Simulation summary

[DFT (r2SCAN)] ordered Ge0.5Si0.5C (P-4m2): calculated lowest direct bandgap = 2.162 eV
[DFT (PBEsol)] Cs2SnCl5I (I4mm): wavenumber of the lowest-lying optical phonon at the Brillouin zone centre (negative if imaginary) = 25.65 cm-1, one-third of the trace of the high-frequency dielectric tensor = 3.269, directionally averaged long-wavelength refractive index = 1.808